Q: What does r²SCAN on r²SCAN+rVV10 geometries give for a free-standing (0001) film of 4 cation layers cut from hexagonal (P-3m1) La2O3 (indices based on a 3.9 × 3.9 × 6.1 Å unit cell, 2×2 supercell, coverage of 3 NH3 per 53 Å² on each side) (remark: not checked against measurements; sensitive to the arrangement of H)?
A: The abs(E_vac(top face) − E_vac(bottom face)) is 0.01 eV.

Task: estimate the r²SCAN+rVV10 result for a free-standing (210) slab of antipolar orthorhombic (Pbca) ZrO2 with 8 cation layers (top and bottom surfaces each with 3 H2O added per 74 Å², Miller indices of the 10.1 × 5.3 × 5.1 Å cell) (remark: not checked against measurements; sensitive to the arrangement of H).
Answer: abs(E_vac(top face) − E_vac(bottom face)) 0.01 eV and ionisation potential shift relative to the clean slab (measured from the bulk valence band maximum, averaged over the two faces) 0.35 eV

Task: estimate the r²SCAN on r²SCAN+rVV10 geometries result for brookite TiO2(111) (Pbca, free-standing slab, 4 cation layers) (top and bottom surfaces each with 4 HF added per 74 Å², Miller indices of the 9.2 × 5.4 × 5.1 Å cell) (remark: not checked against measurements; sensitive to the arrangement of H).
Answer: abs(E_vac(top face) − E_vac(bottom face)) 0.01 eV

Q: What does PBEsol on r²SCAN+rVV10 geometries give for a free-standing (112) slab of tetragonal (P42/nmc) Hf0.5Zr0.5O2 with 8 cation layers (indices based on a 3.6 × 3.6 × 5.2 Å unit cell, layered Hf/Zr ordering, 5 adsorbed H2O per face, 37 Å² surface cell) (remark: not checked against measurements; it may have no barrier to the lower form; some molecules are loosely bound and turn easily; sensitive to the arrangement of H; only metastable)?
A: The abs(E_vac(top face) − E_vac(bottom face)) is 0.45 eV.